Q: What does HSE06 give for an O atom (bonded to 2 Hf at 1.93 to 1.95 Å with an angle of 149°; 5.7 Å from the defect's centre; 4.8 Å into the amorphous HfO2 from the interface) at an O vacancy (charge 0; 1.7 Å into the amorphous HfO2 from the interface) in a stack of bilayer of a-HfO2 on top of a-Al2O3 (remark: one small model of the interface)?
A: The intrinsic-atomic-orbital (IAO) charge of O (ground state) is -0.72 e.

Task: estimate the HSE06 on HSE06+D3(BJ) geometries result for an O atom (bonded to 4 Al at 1.87 to 2.25 Å; 3.1 Å into the amorphous Al2O3 from the interface) in a stack of a-Al2O3 on monolayer MoS2 (remark: one small model of the interface).
Answer: intrinsic-atomic-orbital (IAO) charge of O (ground state) -0.88 e